Q: What does scalar-relativistic PBE0 give for a pair of neutral F and Ba atoms in vacuum (pair energy minus the sum of the isolated-atom energies, lowest state found) (remark: not checked against measurements)?
A: The interaction energy (0.2 Å apart) is 8939.8 eV, the interaction energy (0.25 Å apart) is 5500.1 eV, the interaction energy (0.3 Å apart) is 3642.3 eV, the interaction energy (0.35 Å apart) is 2537.1 eV, the interaction energy (0.4 Å apart) is 1803.5 eV and the interaction energy (0.45 Å apart) is 1301.1 eV.

Q: What does scalar-relativistic Hartree-Fock give for a pair of neutral O and Ca atoms in vacuum (pair energy minus the sum of the isolated-atom energies, lowest state found) (remark: not checked against measurements)?
A: The interaction energy (1.4 Å apart) is 3.546 eV and the interaction energy (1.5 Å apart) is 1.591 eV.